Computed values

Compound & Case & Functional & Remark & Atoms-in-molecules (AIM) charge on Ti in the ground state [e] & Final-state partial charge on Ti from Bader analysis, including the charge of the core hole [e] & Highest minus lowest initial-state Ti 2p3/2 core-level shift (CLS) among like atoms [eV] \\
\hline
clean TiN(100) slab & surface Ti atom (bonded to 5 N, and to N of the adsorbate; 0.1 Å above the adsorbate-free surface's top heavy atom; one of 4 alike) beside the adsorbed product of the step Hf(NMe2)3* → Hf(NMe2)2* + NMe2* (earlier: Hf(NMe2)4 dissociates at its bond to NMe2), surface concentration Γ = 0.86 nm⁻² & r2SCAN on r2SCAN+rVV10 geometries & the program warned about the relaxation's electronic state; the product may have lower forms & 1.76 & 1.38 & 0.35 \\